First-principles data

| compound | symmetry | theory | real part of the dielectric constant at a wavelength of 633 nm | ε_2 at 633 nm |
|---|---|---|---|---|
| Pr4Pd10In21 | C2/m, monoclinic | r²SCAN | -4.2 | 24 |